* ordered In<sub>0.2</sub>Al<sub>0.8</sub>P in I-4m2, Cd<sub>In</sub> defect, 1 in 5: r2SCAN substitutional energy 1.35 eV
* Mg3 Pd2 Rh1 Y3 in P-62m: HSE06 density of states within about 0.2 eV of the Fermi energy 0.580 states/eV per atom
* Al1 Ba2 Sn3 Zn4 in C222: r2SCAN+rVV10 density of states within about 0.4 eV of the Fermi energy 0.272 states/eV per atom
* O8 Rb1 S2 Tl1 in R32, Se<sub>S</sub> defect, 1 in 8: DD-RSH-CAM calculated largest energy gap near the Fermi level 6.207 eV, calculated electronic gap between occupied and empty levels 6.207 eV
* 3R-CuInO<sub>2</sub>, Bi<sub>Cu</sub> defect, 1 in 7: PBEsol (remark: doubtful: the moment doesn't fit the electron count, so bands are partly filled on this k-mesh) total spin moment m<sub>s</sub> of the cell 1.206 Bohr magnetons, largest atomic spin magnetic moment 0.259 Bohr magnetons
* H2VSeO5 in P-1, S substituting for O (next to 1 Se and 2 V), 1 in 20: r2SCAN+D3(BJ) substitutional energy 2.85 eV
* beta-tridymite SiO<sub>2</sub>: HSE06 calculated E<sub>g</sub> 7.19 eV; vs experimental value: SiO2 (phase not stated): band gap = 9.1 eV (298 K)
* Au1 In3 Sb1 Sn1 in Pmm2, Bi<sub>Sn</sub> defect, 1 in 4: PBEsol density of states within about 0.4 eV of the Fermi energy 0.479 states/eV per atom
* ScIrCoIn in F-43m: r2SCAN density of states within about 0.4 eV of the Fermi energy 0.376 states/eV per atom
* As1 P1 S1 Te2 in C2/m: rVV10 (remark: doubtful: the cell and its end members may not have kept one structure) energy relative to the composition-weighted average of Te<sub>2</sub>As<sub>2</sub>S and Te<sub>2</sub>P<sub>2</sub>S in their R-3m forms 6.196 meV/atom
* In5As2Sb3 in Cm, neutral O interstitial, 30-atom cell: HSE06 calculated electronic gap between occupied and empty levels 0.198 eV
* YAgCu in I4mm: r2SCAN cell parameter a 3.577 Å, c 9.103 Å, D<sub>calc</sub> 7.422 g/cm3, nearest-neighbor distance averaged over all atoms 2.878 Å, smallest interatomic separation 2.869 Å